DFT results

CaTl2PbBr6 in R3, no. 146
functional: DFT-r2SCAN
remark: doubtful
harmonic mean of the directional hole effective masses: 1.542 m0

Zr2I2BrCl in P1, no. 1
functional: vdW-DF3-opt1
harmonic mean of the directional hole effective masses: 0.965 m0

ScAsSe in Pnma, no. 62
functional: TASK
harmonic mean of the directional hole effective masses: 0.340 m0

BeZn3Se3S in R3m, no. 160
functional: DFT-r2SCAN
harmonic mean of the directional hole effective masses: 0.374 m0
Hill-averaged shear modulus G_H: 36.34 GPa
Young's modulus (Voigt–Reuss–Hill average): 93.26 GPa
mixing energy relative to BeZn3Se4 and BeZn3S4 in the P-43m structure: 7.880 meV/atom
Poisson's ratio (Hill): 0.283
speed of sound (longitudinal, polycrystalline): 4.998 km s⁻¹